First-principles data

crystal	space group	case	functional	remark	result
Zr2Mo2InTe8	Imm2	-	MACE-MPA-0 (machine-learned potential)	without LO-TO splitting	ω_max(Γ) 202 1/cm
BaCaZr2O6	P4/mmm	-	DFT-LDA	-	formation enthalpy -3.7 eV/atom
cubic LaCoO3	Pm-3m	-	r²SCAN	-	DOS within ~0.2 eV of EF 0.829 states/eV per atom; spin polarization near the Fermi level -80.90 %
Al2GaAs3	Imm2	-	r²SCAN	-	formation enthalpy -0.6 eV/atom
In4Al2P3As3	Cm	-	DFT-LDA	-	theoretical minimum direct band gap 0.800 eV
MgZn2O3	P-3m1	under biaxial strain of +1.5% in the (0001) plane	SevenNet-0 (machine-learned potential)	-	mean atomic volume 10 Å3/atom
In3Ga2P3As2	R3m	-	GGA-PBEsol	-	formation enthalpy -0.2 eV/atom
wurtzite-derived MgGeN2	-	under biaxial strain of +1% in the (001) plane	vdW-DF-cx	-	reciprocal of the direction-averaged inverse hole effective mass 0.548 m_0